First-principles data

We ran TASK on Ca<sub>4</sub>Co<sub>3</sub>Ir<sub>3</sub>Pb<sub>2</sub> in R-3m, rhombohedral (+3% biaxial strain in the (0001) plane) and found that its density of states within about 0.4 eV of the Fermi level is 0.637 states/eV per atom, its spin polarisation near the Fermi level is -33.19 % and its largest spin moment on one atom is 1.947 μB. We ran DFT (LDA) on MnCoNi<sub>2</sub> in Pmmm, orthorhombic and found that its density of states within about 0.4 eV of the Fermi level is 1.339 states/eV per atom and its largest spin moment on one atom is 2.578 μB. We ran r2SCAN+SOC on TiTa<sub>2</sub>W<sub>8</sub> in C2/m, monoclinic and found that its density of states within about 0.4 eV of the Fermi level is 0.526 states/eV per atom. When LaCuS3 in R-3c is calculated with DFT (LDA), the density of states within about 0.4 eV of the Fermi level is 0.398 states/eV per atom. When MgV<sub>2</sub>O<sub>4</sub> in Fd-3m, cubic (on the lattice of MgCo2O4) is calculated with DFT-PBEsol, the density of states within about 0.4 eV of the Fermi level is 0.546 states/eV per atom, the spin polarisation near the Fermi level is 44.57 %, the shear modulus (Hill average) is 23.29 GPa, the Young's modulus (Hill average) is 67.73 GPa, the elastic constant C11 is 258.1 GPa and the elastic constant C12 is 241.6 GPa. We ran DFT (LDA) on Ga<sub>2</sub>AlN<sub>2</sub>Sb in P6<sub>3</sub>mc, hexagonal (remark: doubtful) and found that its density of states within about 0.4 eV of the Fermi level is 0.198 states/eV per atom. We ran DFT-r2SCAN on PtFe15 in Pm-3m (+1% uniaxial strain along [001], other dimensions held) and found that its density of states within about 0.4 eV of the Fermi level is 0.612 states/eV per atom, its spin polarisation near the Fermi level is -46.47 % and its largest spin moment on one atom is 2.718 μB. When Pb<sub>4</sub>SO<sub>7</sub> in R3, rhombohedral is calculated with DFT-PBEsol, the density of states within about 0.4 eV of the Fermi level is 0.462 states/eV per atom. We ran r2SCAN+rVV10 on orthorhombic niobium tungsten vanadium sulfide Nb2WVS8 in Cmmm and found that its density of states within about 0.4 eV of the Fermi level is 0.549 states/eV per atom, its spin polarisation near the Fermi level is 6.37 % and its largest spin moment on one atom is 1.679 μB. When ordered Sn<sub>0.75</sub>Si<sub>0.75</sub>Ge<sub>0.5</sub>C in P3m1, trigonal (at 3 GPa) is calculated with r2SCAN+rVV10, the density of states within about 0.4 eV of the Fermi level is 0.124 states/eV per atom. We ran r2SCAN+rVV10 on Mn<sub>4</sub>FeRu<sub>3</sub>Ni<sub>4</sub>Ga<sub>4</sub> in P-43m, cubic (+0.75% uniaxial strain along [111]) and found that its density of states within about 0.4 eV of the Fermi level is 0.520 states/eV per atom, its spin polarisation near the Fermi level is 61.68 % and its largest spin moment on one atom is 3.438 μB. We ran rVV10 on C<sub>2</sub>H<sub>6</sub>Te<sub>6</sub> in P2<sub>1</sub>/c, monoclinic and found that its density of states within about 0.4 eV of the Fermi level is 0.246 states/eV per atom.